Calculated properties

[HSE06] SiO2 on pseudomorphic Si0.75Ge0.25(001) with the in-plane lattice constant of Si, Si dangling bond (backed by two Si and one Ge, a centre of the Pb family) near the interface, 0.9 Å into the Si0.75Ge0.25 from interface 1, total charge +1, reaction: Si-H → bare Si + H in a nearby bond (remark: one path at one site in one model; the products have a lower arrangement; this method missed its lab check): energy of the final state relative to the neutral passivated site alone and a hole at the valence edge of Si0.75Ge0.25 = 2.03 eV